formula; system; functional; remark; highest optical phonon frequency at Γ [cm⁻¹]
hexagonal close-packed lutetium; -1.5% uniaxial strain along [0001]; PET-OMAD-S (machine-learned potential); without LO-TO splitting; 118